DFT results

- a free-standing (001) film of 2 cation layers cut from polar orthorhombic (Pca21) ZrO2, polar axis c, with 2 H2O taken up on each face per 27 Å² cell: r²SCAN+rVV10 (remark: not checked against measurements; it may have no barrier to the lower form; only metastable) average Bader charge per cation in cation layer 1 from the P+ surface 2.69 e, average Bader charge per cation in cation layer 2 from the P+ surface 2.71 e